(001) ordered ZrTiGe0.5Si0.5 surface [P4mm, #99], Zr termination above Ge and, on the other side, Zr termination above Si by r²SCAN -> surface energy averaged over both terminations 1.85 J m-2, directionally averaged mean tensile surface stress f -1.0 N/m
(10-1) CrSb(PO4)2 surface [P21/m, #11], O termination above 2 O by r²SCAN+U -> surface energy γ 0.4 J m-2
potassium metatitanate [Cmcm, #63], Al_{Ti} by HSE -> donor level (+/0) above E_v 1.23 eV, donor level (+/0) below E_c 3.96 eV, acceptor level (0/-) above E_v 1.52 eV, acceptor level (0/-) below E_c 3.67 eV
silver metagermanate [P212121, #19], C_{O}, Wyckoff position 4a (0.19, 0.64, 0.71) by DD-RSH-CAM -> transition level (2+/0) above E_v 0.99 eV, transition level (2+/0) below E_c 1.11 eV, acceptor level (0/-) above E_v 1.95 eV, acceptor level (0/-) below E_c 0.15 eV